First-principles data

CuAu-ordered GaAlAs2 [P-4m2, No. 115], substitutional nitrogen impurity at the arsenic site (NAs), chemically ordered alloy by HSE06 hybrid DFT => nearest-neighbour N–Al distance, charge state 0 1.97 angstrom, N off-site displacement, q = 0 0.05 angstrom
In3AlAs4 [P-43m], N on As's site, an ordered alloy by DD-RSH-CAM => nearest-neighbour N–Al distance, charge state 0 1.92 angstrom, N off-site displacement, q = 0 0.06 angstrom